Calculated properties

crystal & space group & system & theory & result \\
\hline
cesium lanthanum telluride (CsLaTe2) & R-3m, #166 & (10-14) slab & r²SCAN+rVV10 & ionization potential (IP) 4.59 eV \\
Be3Si2O7 & P21 & (103) surface & r²SCAN & specific surface energy 0.77 J/m^2 \\